Computed values

* thermal ALD of Mo on Mo(321) from Mo(N(CH3)2)4, then O2, then H2, doses: 10 Pa for 2 s then 100 Pa for 10 s then 100 Pa for 10 s, with 5 s purges: a mean-field microkinetic model on r2SCAN+rVV10//rev-vdW-DF2 (worse than guessing on published processes) (remark: this model missed its lab check; every site acts as a step edge in the model; the model has no sink for the precursor's carbon, so any that stays limits growth; saturation is unsure, as dense layers rebuild the surface; no growth of Mo, with solid MoO2 favoured; that may be false, as this functional puts deposition too far uphill) net Mo deposition per ALD cycle at 100 °C 0.00 atoms/nm², net Mo deposition per ALD cycle at 200 °C 0.00 atoms/nm², net Mo deposition per ALD cycle at 300 °C 0.00 atoms/nm²
* thermally activated (plasma-free) ALD of MoSi2 on tetragonal MoSi2(112) with Si termination, half-cycles in the order MoOCl4, SiH3CH3, doses: 10 Pa for 2 s then 100 Pa for 10 s, with 5 s purges: a mean-field microkinetic model on rev-vdW-DF2 (worse than guessing on published processes) (remark: this model missed its lab check; some by-products' volatility is assumed; saturation is unsure, as dense layers rebuild the surface; no growth of MoSi2, with solid C favoured; that may be false, as this functional puts deposition too far uphill) net Mo deposition per ALD cycle at 200 °C 0.00 atoms/nm², net Si deposition per ALD cycle at 200 °C 0.00 atoms/nm², net Mo deposition per ALD cycle at 300 °C 0.00 atoms/nm², net Si deposition per ALD cycle at 300 °C 0.00 atoms/nm²
* thermal ALD of Mo3Si on Si-terminated Mo3Si(110) from MoBr4, then SiH2I2, doses: 10 Pa for 2 s then 100 Pa for 10 s, with 5 s purges: a mean-field microkinetic model on r2SCAN+rVV10//rev-vdW-DF2 (worse than guessing on published processes) (remark: this model missed its lab check; growth from the precursor alone may be false; some by-products' volatility is assumed; self-limited growth, off the film's composition; the amount may depend on the film's assumed reach) net Mo deposition per ALD cycle at 300 °C 14 atoms/nm², net Si deposition per ALD cycle at 300 °C 29 atoms/nm²